Computed values

DFT-HSE06 run on AlN (aluminum nitride), vanadium dopant on an Al site, charge +1, spin 1/2, about Cs symmetry, nucleus: N with 1 V at 1.91 Å and 3 Al at 1.92 to 1.93 Å, 1.91 Å from the atom with the most spin, mean of 3 alike (remark: sensitive to the k-mesh) finished: principal component of A(¹⁴N) with the smallest absolute value = -0.62 MHz, ¹⁴N principal hyperfine coupling constant (middle by magnitude) = -5.12 MHz, largest-magnitude principal component of the nitrogen-14 hyperfine interaction = -5.63 MHz, core contribution to A_iso(¹⁴N) = 0.36 MHz